First-principles data

DD-PBE0 on HSE06 geometries run on m-O2Zr, interstitial N, charge +2, spin 1/2, about C1 symmetry, nucleus: Zr with 7 O at 2.04 to 2.46 Å, 3.3 Å from the atom with the most spin (remark: the isotropic part lacks core polarization) finished: Zr-91 spin-dipolar hyperfine constant A_dip (A∥ = A_iso + 2A_dip) = -1.39 MHz
PBEsol on HSE06 geometries run on hafnium zirconium oxide HfZrO4 (Pc, no. 7), vacancy–H defect pair (Vac_O–H_i), polar orthorhombic phase, Hf and Zr in alternate (001) planes, charge -2, spin 1/2, on the O site with 1 Hf and 2 Zr at a mean 2.11 Å, about C1 symmetry, nucleus: Zr with 1 H at 1.99 Å and 6 O at 2.12 to 2.48 Å, with the most spin (remark: hardly checked against measurements for such a metal; the orbital term is left out, and may be large; the isotropic part lacks core polarization) finished: Zr-91 spin-dipolar hyperfine constant A_dip (A∥ = A_iso + 2A_dip) = -14.2 MHz